Computed values

Within BEEF-vdW, rock-salt calcium telluride is found to have a C33 of 75.8 GPa, a C44 of 18.9 GPa and a C66 of 18.9 GPa.